Computed values

Calculations on Mo2La2O9 (space group P1) with r2SCAN meta-GGA (remark: signs depend on the cell's orientation) yield a piezoelectric modulus e11 of -0.88 C/m², a piezoelectric modulus e12 of -0.48 C/m², a piezoelectric modulus e13 of -0.29 C/m², a piezoelectric modulus e14 of -0.08 C/m², a piezoelectric modulus e15 of -0.49 C/m² and a piezoelectric modulus e16 of -0.11 C/m².
Calculations on BeZnS2 (space group P-4m2) with r2SCAN meta-GGA (remark: signs depend on the cell's orientation) yield a piezoelectric modulus e15 of 0.03 C/m² and a piezoelectric modulus e31 of 0.01 C/m².
Calculations on MnCu4Si2S7 (space group C2) with r²SCAN and PBEsol+U (remark: signs depend on the cell's orientation) yield a piezoelectric modulus e14 of -0.13 C/m², a piezoelectric modulus e16 of 0.10 C/m², a piezoelectric modulus e21 of 0.11 C/m², a piezoelectric modulus e22 of -0.01 C/m², a piezoelectric modulus e23 of -0.06 C/m² and a piezoelectric modulus e25 of -0.08 C/m².
With r2SCAN meta-GGA, we obtain for Al2Cu2Se3S (space group C2) (remark: signs depend on the cell's orientation) a piezoelectric modulus e14 of 0.00 C/m², a piezoelectric modulus e16 of -0.04 C/m², a piezoelectric modulus e21 of -0.03 C/m², a piezoelectric modulus e22 of 0.06 C/m², a piezoelectric modulus e23 of 0.10 C/m² and a piezoelectric modulus e25 of 0.03 C/m².
Calculations on AsTeSe2 (space group P1) with r²SCAN+rVV10 and r²SCAN (remark: signs depend on the cell's orientation) yield a piezoelectric modulus e21 of 0.02 C/m², a piezoelectric modulus e22 of -0.03 C/m², a piezoelectric modulus e23 of -0.03 C/m², a piezoelectric modulus e24 of 0.02 C/m², a piezoelectric modulus e25 of -0.07 C/m² and a piezoelectric modulus e26 of -0.05 C/m².
With r2SCAN meta-GGA, we obtain for Mo2Ag6O7ClF3 (space group P3m1) (remark: signs depend on the cell's orientation) a piezoelectric modulus e15 of -0.16 C/m², a piezoelectric modulus e22 of 0.01 C/m², a piezoelectric modulus e31 of 0.03 C/m² and a piezoelectric modulus e33 of 0.04 C/m².
With r²SCAN+rVV10 and r²SCAN, we obtain for ordered In0.75Al0.25Sb (space group I-42m) (remark: signs depend on the cell's orientation) a piezoelectric modulus e14 of 0.10 C/m² and a piezoelectric modulus e36 of 0.11 C/m².
Calculations on SnZn2SiN4 (space group I-4) with r2SCAN meta-GGA (remark: signs depend on the cell's orientation) yield a piezoelectric modulus e14 of -0.58 C/m², a piezoelectric modulus e15 of -0.10 C/m², a piezoelectric modulus e31 of -0.12 C/m² and a piezoelectric modulus e36 of -0.40 C/m².
With r²SCAN+rVV10 and r²SCAN, we obtain for Cu2GaAlTe4 (space group I-42m) (remark: signs depend on the cell's orientation) a piezoelectric modulus e14 of 0.07 C/m² and a piezoelectric modulus e36 of 0.08 C/m².
With r²SCAN and HSE06, we obtain for CaYO4 (space group Cm) (remark: signs depend on the cell's orientation) a piezoelectric modulus e11 of -0.01 C/m², a piezoelectric modulus e12 of -0.02 C/m², a piezoelectric modulus e13 of 0.13 C/m², a piezoelectric modulus e15 of 0.21 C/m², a piezoelectric modulus e24 of 0.10 C/m² and a piezoelectric modulus e26 of 0.03 C/m².
Calculations on Sr2GeSe4 (space group Ama2) with r²SCAN+rVV10 and r²SCAN (remark: signs depend on the cell's orientation) yield a piezoelectric modulus e15 of -0.62 C/m², a piezoelectric modulus e24 of 0.26 C/m², a piezoelectric modulus e31 of -0.45 C/m², a piezoelectric modulus e32 of 0.08 C/m² and a piezoelectric modulus e33 of 0.37 C/m².
Calculations on stannite-type CoCu2SiS4 with r²SCAN and PBEsol+U (remark: signs depend on the cell's orientation) yield a piezoelectric modulus e14 of 0.20 C/m² and a piezoelectric modulus e36 of 0.00 C/m².
With r²SCAN+rVV10 and r²SCAN, we obtain for GaSeS (space group P1) (remark: signs depend on the cell's orientation) a piezoelectric modulus e31 of 0.11 C/m², a piezoelectric modulus e32 of 0.37 C/m², a piezoelectric modulus e33 of 0.23 C/m², a piezoelectric modulus e34 of -0.14 C/m², a piezoelectric modulus e35 of -0.04 C/m² and a piezoelectric modulus e36 of 0.09 C/m².
Calculations on ordered Mg0.5Zn0.5F2 (space group Pnc2) with r2SCAN meta-GGA (remark: signs depend on the cell's orientation) yield a piezoelectric modulus e15 of -0.08 C/m², a piezoelectric modulus e24 of 0.16 C/m², a piezoelectric modulus e31 of -0.08 C/m², a piezoelectric modulus e32 of 0.07 C/m² and a piezoelectric modulus e33 of -0.06 C/m².
Calculations on Cu3GeO4 (space group Pmn21) with PBEsol+U (remark: signs depend on the cell's orientation) yield a piezoelectric modulus e15 of 0.20 C/m², a piezoelectric modulus e24 of 0.43 C/m², a piezoelectric modulus e31 of 0.38 C/m², a piezoelectric modulus e32 of 0.33 C/m² and a piezoelectric modulus e33 of -0.64 C/m².
Calculations on GaZnCuSe3 (space group Cm) with r2SCAN meta-GGA (remark: signs depend on the cell's orientation) yield a piezoelectric modulus e11 of 0.03 C/m², a piezoelectric modulus e12 of -0.08 C/m², a piezoelectric modulus e13 of 0.01 C/m², a piezoelectric modulus e15 of 0.02 C/m², a piezoelectric modulus e24 of 0.04 C/m² and a piezoelectric modulus e26 of -0.05 C/m².